First-principles data

At the HSE level, an interstitial Fe atom (Feᵢ) in corundum (Al₂O₃) (N↑ − N↓ equivalent to 2 μB at q = +2 and 3 μB at q = +1, higher-lying local minimum at q = +2) (remark: a lower electronic state was found; such values missed their lab check) shows a reorganisation energy λ for q = +2, starting at the q = +1 equilibrium geometry of 1.48 eV, a mean number of phonons emitted (Huang–Rhys factor) on relaxing in charge state +2 from the charge +1 geometry of 18, an effective phonon energy at charge +2, +2/+1 configuration coordinate of 75 meV, a reorganisation energy λ for q = +1, starting at the q = +2 equilibrium geometry of 1.54 eV, a mean number of phonons emitted (Huang–Rhys factor) on relaxing in charge state +1 from the charge +2 geometry of 19 and an effective phonon energy at charge +1, +2/+1 configuration coordinate of 75 meV.
According to r²SCAN, Au on Si's site next to Bi on Si's site in diamond cubic Si (Fd-3m) (net spin 0 μB at charge 0 and 1 μB at charge -1) (remark: the spin is unsure; such values missed their lab check) has a reorganisation energy λ for q = 0, starting at the q = -1 equilibrium geometry of 0.08 eV, a mean number of phonons emitted (Huang–Rhys factor) on relaxing in charge state 0 from the charge -1 geometry of 6.1, an effective phonon energy at charge 0, 0/-1 configuration coordinate of 13 meV, a reorganisation energy λ for q = -1, starting at the q = 0 equilibrium geometry of 0.09 eV, a mean number of phonons emitted (Huang–Rhys factor) on relaxing in charge state -1 from the charge 0 geometry of 6.2 and an effective phonon energy at charge -1, 0/-1 configuration coordinate of 14 meV.
According to HISS, Au on Zr's site in monoclinic ZrO2 (P21/c) (net spin 0 μB at charge -1 and 1 μB at charge -2) (remark: such values missed their lab check) has a reorganisation energy λ for q = -1, starting at the q = -2 equilibrium geometry of 1.50 eV, a mean number of phonons emitted (Huang–Rhys factor) on relaxing in charge state -1 from the charge -2 geometry of 30, an effective phonon energy at charge -1, -1/-2 configuration coordinate of 45 meV, a reorganisation energy λ for q = -2, starting at the q = -1 equilibrium geometry of 1.51 eV, a mean number of phonons emitted (Huang–Rhys factor) on relaxing in charge state -2 from the charge -1 geometry of 35 and an effective phonon energy at charge -2, -1/-2 configuration coordinate of 40 meV.
According to HSE, the H-In pair (Hᵢ–In_Hf) in monoclinic HfO₂ (P2₁/c) (N↑ − N↓ equivalent to 1 μB at q = -1 and 0 μB at q = -2, higher-lying local minimum at q = -2) (remark: one charge is never the lowest (negative U); a lower electronic state was found; the pair isn't bound at some charges; one charge would lose its carrier to a band; such values missed their lab check) has a reorganisation energy λ for q = -1, starting at the q = -2 equilibrium geometry of 0.79 eV, a mean number of phonons emitted (Huang–Rhys factor) on relaxing in charge state -1 from the charge -2 geometry of 22, an effective phonon energy at charge -1, -1/-2 configuration coordinate of 28 meV, a reorganisation energy λ for q = -2, starting at the q = -1 equilibrium geometry of 0.57 eV, a mean number of phonons emitted (Huang–Rhys factor) on relaxing in charge state -2 from the charge -1 geometry of 14 and an effective phonon energy at charge -2, -1/-2 configuration coordinate of 27 meV.